| formula | space group | case | theory | surface energy [J m-2] |
|---|---|---|---|---|
| Zr5TiN6 | C2/m | (131) surface | r²SCAN | 1.53 |